DFT results

| Compound | Space group | System | Functional | Remark | Computed E$_{gap}$ [eV] |
|---|---|---|---|---|---|
| TeSe$_{3}$O$_{12}$ | P2, #3 | +1.5% shear strain between [001] and [010] | RS-DDH+SOC | - | 3.37 |
| Ga$_{2}$SbS$_{4}$ | I4/m, #87 | - | DFT-HSE06 | doubtful: a missing or small moment may come from starting with too little spin, or none | 0.00 |
| BaSnZnSb2 | Cmc21 | at 2 GPa | BEEF-vdW | - | 0.00 |
| C15 TiCo2 | Fd-3m | +1.8% shear strain between [001] and [110] | DFT-HSE06 | - | 0.00 |